DFT (r2SCAN) run on monoclinic Ag2Ga2Se3S (C2) finished: refractive indices for light polarised (at θ = 87° from z and φ = 0° from x) = 2.672, refractive indices for light polarised (at θ = 3° from z and φ = 180° from x) = 2.715, refractive indices for light polarised (along b) = 2.726
DFT (r2SCAN) run on triclinic ZnAl2SeS3 (P1) finished: refractive indices for light polarised (at θ = 72° from z and φ = −135° from x) = 2.219, refractive indices for light polarised (at θ = 23° from z and φ = 2° from x) = 2.226, refractive indices for light polarised (at θ = 75° from z and φ = 130° from x) = 2.235
DFT (r2SCAN) run on orthorhombic BiAlO3 (Pmc2_1) finished: refractive indices for light polarised (along a) = 2.372, refractive indices for light polarised (along b) = 2.202, refractive indices for light polarised (along c) = 2.176
DFT (r2SCAN) run on CuAuAl2O4 (P-6m2) finished: refractive indices for light polarised (across c) = 2.715, refractive indices for light polarised (along c) = 2.192
r²SCAN and r²SCAN+rVV10 run on ZnGaAlTeSe3 (P1) finished: refractive indices for light polarised (at θ = 81° from z and φ = −43° from x) = 2.569, refractive indices for light polarised (at θ = 58° from z and φ = 52° from x) = 2.594, refractive indices for light polarised (at θ = 33° from z and φ = −147° from x) = 2.621
DFT (r2SCAN) run on Ba2In2O5 (I-42m) finished: refractive indices for light polarised (across c) = 2.046, refractive indices for light polarised (along c) = 2.013
DFT (r2SCAN) run on tetragonal Li2SrSnS4 (I-42m) finished: refractive indices for light polarised (across c) = 2.166, refractive indices for light polarised (along c) = 2.139
r²SCAN and r²SCAN+rVV10 run on hexagonal BaSb (P-6m2) finished: refractive indices for light polarised (across c) = 2.554, refractive indices for light polarised (along c) = 4.166
DFT (r2SCAN) run on tetragonal GaAlSb2 (I-42d) finished: refractive indices for light polarised (across c) = 3.497, refractive indices for light polarised (along c) = 3.481
DFT (r2SCAN) run on rhombohedral Ag3TaSe3S (R3m) finished: refractive indices for light polarised (across c) = 2.237, refractive indices for light polarised (along c) = 2.265
r²SCAN and r²SCAN+rVV10 run on monoclinic W2SeS3 (Pm) finished: refractive indices for light polarised (at θ = 0° from z and φ = 0° from x) = 2.388, refractive indices for light polarised (along a) = 3.688, refractive indices for light polarised (along b) = 3.691
DFT (r2SCAN) run on tetragonal Na5Y4Si4O16F (I-4) finished: refractive indices for light polarised (across c) = 1.715, refractive indices for light polarised (along c) = 1.729